We ran PBEsol on the band of the wag of SiH2 bonded to Cl and O (one mode per cell) at the reacting site after the step O-SiMe3* + SiH2Cl2 → O-SiH2Cl* + SiMe3Cl (earlier: SiMe3(NMe2) binds at O-H and loses NMe2 as HNMe2) on α-cristobalite SiO2(101) with 4.9 single silanols per nm² (1.6 nm² cell) (remark: not checked against measurements; the product may have lower forms; rough, from few k-points) and found that its IR intensity per cell summed over both in-plane directions is 290 km/mol.